DFT results

compound & functional & remark & energy relative to the free gas (at the transition state for passing through) [eV] & barrier to pass through the sheet from its physisorption well [eV] \\
\hline
one CO molecule on free-standing graphene with a six-atom hole (one ring) whose 6 rim atoms each carry one H & RPBE-D3(0) on r2SCAN+rVV10 geometries & r2SCAN+rVV10 missed its lab check on the few such cases measured; partly strain, at r2SCAN+rVV10's lattice constant & 1.53 & 1.72 \\
O$_2$ + holey h-BN system (one molecule on a free-standing single layer, six atoms of one ring removed, 6 rim atoms bearing one H apiece) & RPBE-D3(0) on r2SCAN+rVV10 geometries & r2SCAN+rVV10 missed its lab check on the few such cases measured; the molecule can also react with the sheet; partly strain, at r2SCAN+rVV10's lattice constant & 0.87 & 0.97 \\